{"compound": "a-SiO2 slab with 4.1 surface OH per nm²", "system": "reaction O-H* + Ru(EtCp)2 → O-Ru(EtCp)* + EtCpH (Ru(EtCp)2 = bis(ethylcyclopentadienyl)ruthenium) at a full inhibitor layer of bis(dimethylamino)dimethylsilane (bound by SiMe2(NMe2)2 + H* → SiC4H12N* + C2H7N; 2.1 per nm²), less one molecule per cell,, cell footprint 1.45 nm², gas pressure set to 10 Pa", "method": "transition-state theory on r2SCAN+rVV10", "remark": "not checked against measurements; one patch of a glass that a learned potential made; the reference layer relaxed to a lower form; the slab has a lower form; with estimated vibrations", "lg(A/s⁻¹), desorption of the gaseous product, T = 250 °C": 20.5}